compound & space group & system & method & remark & result \\
\hline
hydroxyl-covered m-ZrO$_{2}$($\bar{1}$11) with terminal OH at 2.3/nm², bridging OH at 2.3/nm² and H$_{2}$O at 2.3/nm² & - & C atom (in C2H5Zn; bonded to 2 H, C and Zn) of the adsorbed product of the step O-H* + ZnEt2 → O-ZnEt* + C2H6, adsorption density 0.75 nm⁻² & HSE06 ΔSCF on r2SCAN+rVV10 geometries & its lab check passed, but had no case like this; the product may have lower forms & core-level C 1s binding energy (from the vacuum level of the adsorbate-free surface, calibrated to one measured line) 288.50 eV \\
TaCl$_{5}$/Ge(100)-(2×1) with OH and H on opposite ends of each dimer and every OH on the same side of the row & - & non-dissociative adsorption, θ = 0.78 nm⁻² & rev-vdW-DF2//r2SCAN+rVV10 & not checked against measurements; a bond of the surface opens & adsorption energy (negative if bound) -1.80 eV \\
gas-phase reaction of the precursor Rh(hfac)(CO) with the co-reactant HCl, giving RhH(hfac)Cl(CO) by oxidative addition & - & hfac: hexafluoroacetylacetonate & ωB97X-D3(BJ) & - & Cl-H distance (broken bond, in the product) 2.73 Å; Cl-H Mayer bond order (broken bond, in the product) 0.02; Rh-Cl distance (new bond in the product) 2.26 Å; Rh-Cl Mayer bond order (new bond in the product) 1.00; Rh-H distance (new bond in the product) 1.49 Å; Rh-H Mayer bond order (new bond in the product) 0.97 \\
Al(CH$_{3}$CH(CH$_{2}$)CH$_{3}$)2F(ad) → Al(CH$_{3}$CH(CH$_{2}$)CH$_{3}$)2(ad) + F(ad) on NiAl(100) (Al-terminated) & - & - & optB88-vdW//rev-vdW-DF2 & the same calculation in rev-vdW-DF2 missed its lab check & activation barrier from the adsorbed reactant 0.49 eV; energy of the transition state relative to the gas-phase reactant -2.07 eV \\
GaAlAs$_{2}$ in the P-4m2 structure with 6.25% Si occupancy of the As sublattice (1.4×10²¹ cm⁻³) & - & non-SOC calculation, ordered alloy host at its undoped r2SCAN lattice constants, periodic neutral impurity array & TASK on r2SCAN geometries & the same calculation in HSE06 missed its lab check & optical effective mass along c (undoped host with as many holes in rigid bands) 0.503 m_e; optical effective mass perpendicular to c (undoped host with as many holes in rigid bands) 0.503 m_e \\
magnesium oxide & Fm$\bar{3}$m & N-Na pair (N$_{\mathrm{O}}$–Na$_{\mathrm{Mg}}$), charge 0, spin 1, about C2v symmetry, nucleus: Mg with 5 O at 1.99 to 2.09 Å and 1 N at 2.19 Å, 2.19 Å from the atom with the most spin & PBEsol on HSE06 geometries & - & quadrupole coupling eQVzz/h of ²⁵Mg 0.62 MHz; net spin on the atom (in its Voronoi cell) 0.026 electrons \\
initially bare 4H-SiC(11-20), after adsorbing 11.2 Cl per nm² & - & 1.07 nm² cell & rev-vdW-DF2//r2SCAN+rVV10 & a rebuilt layer, which a real surface needn't reach; r2SCAN+rVV10 missed its lab check on level shifts & shift of the vacuum level from the unmodified surface (against the potential deep in the slab) 0.02 eV \\
F-substituted GaN(0001) (3.8 N per nm² → 3 F each, F/Ga_top = 3/4) & - & in-plane supercell area: 1.05 nm2 & HSE06//r2SCAN+rVV10 & a rebuilt layer, which a real surface needn't reach; the polar slab has an unscreened field & shift of the vacuum level from the unmodified surface (against the potential deep in the slab) 0.07 eV \\
W diffusion along the coincidence interface of Rh(111) with Ta-terminated WC-type TaN(0001) & - & 16:13 surface unit cells, twist angle 13.9°, in-plane strain in TaN of 1.5% and 1.5% & RPBE & the same calculation in r2SCAN missed its lab check; an idealized interface; metastable, as the host can rebuild around the defect & activation energy including any defect formation (along [-101]) 3.46 eV; activation energy including any defect formation (along [1-21]) 3.46 eV; activation energy in the easiest direction minus the bulk's -0.44 eV; activation energy in the easiest direction minus the bulk's, plus the segregation energy -0.25 eV \\
Al$_{2}$SbAs & P$\bar{4}$m2 & substitutional vanadium on the Al site, alloy with ordered site occupancies, growth conditions best suited to forming the defect, μ_V − μ_V(elemental) = -0.44 eV, μ_Al − μ_Al(elemental) = -0.3 eV & r2SCAN+rVV10 with HSE06 band edges & not converged with the cell's size; not checked against measurements & formation energy with Fermi level at valence band top (charge +1) 1.41 eV \\
interstitial H near the interface of SiO2 on the polar faces of Al0.25Ga0.75N & - & 3.6 Å into the amorphous SiO2 from interface 1, the metal face, (0001), of Al0.25Ga0.75N against SiO2, bonded to 1 O at charge +1, bonded to 1 Si at charge -1 & HISS & one site in one model; the defect moves or rebonds away from this site; not converged with the cell's size; its depth differs with its charge; the same calculation in HSE06 missed its lab check & effective correlation energy U (charge 0) -2.93 eV \\
wurtzite AlN & P63mc & Hf on Al's site next to Sc on Al's site, charge -1, spin 1, about Cs symmetry, nucleus: Sc with 4 N at 2.09 to 2.15 Å, part of the defect, 2.79 Å from the atom with the most spin & HSE06 hybrid DFT & not checked against measurements & quadrupole coupling eQVzz/h of ⁴⁵Sc -17.4 MHz; field-gradient asymmetry η 0.13 \\
the reaction WCl5(g) + 5/2 CH3CH(CH3)OH(g) → W(s) + 5/2 CH3C(CH3)O(g) + 5 HCl(g) & - & - & RPBE//rev-vdW-DF2 & this method missed its lab check, putting depositions too far uphill & electronic reaction energy 2.01 eV; reaction free energy with each gas at 1 bar (200 °C) -1.35 eV; reaction free energy with each gas at 1 bar (300 °C) -1.92 eV; reaction free energy with each gas at 1 bar (400 °C) -2.50 eV \\
amorphous In-Ga-Zn oxide (In:Ga:Zn = 4:1:1) & - & O atom (bonded to 3 In and 1 Ga; 2.75 Å from the defect) at interstitial H (charge +1; as a hydroxyl; nearest metals In at 2.5 Å, In at 2.6 Å, In at 2.6 Å, In at 2.7 Å and Ga at 2.8 Å) & r2SCAN meta-GGA & such values missed their lab check; a learned potential made the glass & quadrupole coupling C_Q of ¹⁷O -2.29 MHz; field-gradient asymmetry η 0.62 \\
aqueous [Bi(SO$_{4}$)$_{2}$(H$_{2}$O)$_{6}$]⁻ ion & - & distorted dodecahedral, singlet, ligand bound by 2 sulfuryl O; ligand, in any protonation state: sulfate & B3LYP-D4/C-PCM with no outer waters & - & O-H bond length of the most positive H 0.971 Å; zero-point energy 473.2 kJ/mol; coordination number of Bi 8 \\
a regular Si-N bond near the interface of nitrided SiO2 on Si0.75Ge0.25(110) strained to Si & - & 0.2 Å into the amorphous SiO2 from interface 1, total charge 0, reaction: Si-N + H2 → Si-H + H-N & HSE06 hybrid DFT & one path at one site in one model; may include a change elsewhere in the stack; not checked against measurements & forward barrier 1.06 eV; reverse barrier 1.90 eV; reaction energy (final less initial state) -0.84 eV \\